First-principles data

With HSE06, we obtain for CaSnO3 in I4/mcm a crystallographic density Dx of 5.476 g/cc, a mean nearest-neighbour distance of 2.122 Å, a length of lattice vector a of 5.564 Å, a unit cell dimension c of 8.103 Å and an average distance from the Ca site to its 8 nearest neighbors of 2.624 Å. Experiment gives CaSnO3 (perovskite type, Pnma) a density of 5.572 g/cm³ (X-ray cell volume). With rev-vdW-DF2, we obtain for the magnesium selenide MgSe2 in No. 164 an average band velocity magnitude at EF of 3.924 10⁵ m/s and an energy difference ΔE with respect to the Pa-3 phase of 401.2 meV/atom. With LDA, we obtain for the calcium nickel silicide CaNiSi2 in No. 63 a mean density of states in a window of roughly ±0.2 eV centred on EF of 0.402 states/eV per atom. With PBEsol, we obtain for NiAs-type BeSe a conduction-band effective mass of 0.41 m_0. With r2SCAN, we obtain for intermetallic NiAg5In4 in No. 12 (-1.2% (001) biaxial strain) a length of lattice vector a of 17.74 Å, a lattice parameter b of 4.100 Å, a unit cell dimension c of 5.641 Å, a crystallographic density Dx of 8.660 g/cc, a mean nearest-neighbour distance of 2.685 Å and a shortest Ni–X distance (X in the first shell) of 2.575 Å. With PBEsol+DMFT, we obtain for V4N3 in I4/mmm (on the lattice of Nb4N3) a largest paramagnetic-state d-shell local moment at long times of 1.068 Bohr magnetons, a largest equal-time local magnetic moment of any d shell of 2.054 Bohr magnetons and a quasiparticle mass renormalization of 2.173. With B3PW91, we obtain for CaFeOTe in No. 11 (-1% (001) biaxial strain) a calculated band gap of 2.85 eV. Calculations on intermetallic VHg5Ag2 in No. 139 with r2SCAN yield a crystallographic density Dx of 13.12 g/cc, a mean nearest-neighbour distance of 2.984 Å, a length of lattice vector a of 4.355 Å, a unit cell dimension c of 16.94 Å and an average distance from the Hg site to its 12 nearest neighbors of 3.056 Å.